Simulation summary

TiNiSi$_{4}$ (space group F222, no. 22) was studied in MS1 (remark: doubtful: it includes the strain energy of another functional's geometry), where its ΔE$_{f}$ equals -0.04 eV/atom.
Within r2SCAN+D3(BJ)+SOC, CsScS$_{2}$ (space group P6$_{3}$/mmc, no. 194) is found to have a ΔE$_{f}$ of -2.08 eV/atom.
Within BEEF-vdW, InSbSe$_{4}$ (space group P-1, no. 2) (remark: doubtful: it includes the strain energy of another functional's geometry) is found to have a ΔE$_{f}$ of -0.20 eV/atom.
CaTiH$_{5}$ (space group Imma, no. 74) was studied in HSE06, where its ΔE$_{f}$ equals -0.26 eV/atom.
Within HSE06, Au$_{8}$Zn$_{2}$In (space group C2/m, no. 12) is found to have a ΔE$_{f}$ of -0.17 eV/atom.
Within LDA, Y$_{2}$CoPt (space group P4/mmm, no. 123) is found to have a ΔE$_{f}$ of -0.67 eV/atom.
MgHg$_{4}$Zn$_{3}$S$_{8}$ (space group P3m1, no. 156) was studied in r2SCAN, where its ΔE$_{f}$ equals -0.64 eV/atom.
Within PBEsol, Zr$_{5}$Ni$_{2}$Ag (space group P-4m2, no. 115) is found to have a ΔE$_{f}$ of -0.08 eV/atom.
Within BEEF-vdW, RuPd3Ni2Si3 (space group Amm2) is found to have a ΔE$_{f}$ of -0.53 eV/atom.
Zr$_{2}$AuIn$_{3}$ (space group R-3m, no. 166) was studied in WC, where its ΔE$_{f}$ equals -0.29 eV/atom.
Mn$_{4}$AuAl$_{5}$ (space group P4/mmm, no. 123) was studied in PBEsol, where its ΔE$_{f}$ equals -0.26 eV/atom.
Within MACE-MPA-0 (machine-learned potential), RbK4LiAs2 (space group R-3m) is found to have a ΔE$_{f}$ of -0.36 eV/atom.
Ni$_{2}$AuIn (space group P4/mmm, no. 123) was studied in PET-OMat-S (machine-learned potential), where its ΔE$_{f}$ equals -0.11 eV/atom.
Mg$_{5}$Zn$_{2}$Se$_{3}$Te$_{4}$ (space group R3m, no. 160) was studied in PET-OMat-S+D3(BJ) (machine-learned potential), where its ΔE$_{f}$ equals -0.84 eV/atom.
As measured, WSe2 (P63/mmc) has a formation enthalpy of -185.3 kJ/mol, or -0.6402 eV/atom (298 K). Within LDA, WSe2 (space group R-3m) is found to have a ΔE$_{f}$ of -0.29 eV/atom.
Ca$_{6}$SSe$_{3}$Te$_{2}$ (space group C2/m, no. 12) was studied in SevenNet-l3i5 (machine-learned potential), where its ΔE$_{f}$ equals -1.89 eV/atom.
Within LDA, Mg5S4Te (space group I-4) is found to have a ΔE$_{f}$ of -1.37 eV/atom.
Within LDA, MnIrCoGe (space group F-43m) is found to have a ΔE$_{f}$ of -0.11 eV/atom.
Within r2SCAN, Ba$_{2}$GaO$_{3}$Br (space group P4/nmm, no. 129) is found to have a ΔE$_{f}$ of -2.62 eV/atom.
ZrTi$_{3}$Te$_{8}$ (space group R-3m, no. 166) was studied in HSE06+D3(BJ), where its ΔE$_{f}$ equals -0.85 eV/atom.
TiAlCu3 (space group R3m) (R3m order with 50% unlike pairs) was studied in SevenNet-0 (machine-learned potential), where its ΔE$_{f}$ equals -0.21 eV/atom.
Within vdW-DF3-opt1, Mg$_{4}$HgSe$_{5}$ (space group R-3m, no. 166) (remark: doubtful: it includes the strain energy of another functional's geometry) is found to have a ΔE$_{f}$ of -1.06 eV/atom.
AuSbTe$_{2}$ (space group Cmmm, no. 65) was studied in vdW-DF3-opt1, where its ΔE$_{f}$ equals -0.01 eV/atom.
Ni$_{5}$Cu$_{4}$Ge$_{2}$Sb (space group P3m1, no. 156) was studied in PET-OMat-S (machine-learned potential), where its ΔE$_{f}$ equals -0.06 eV/atom.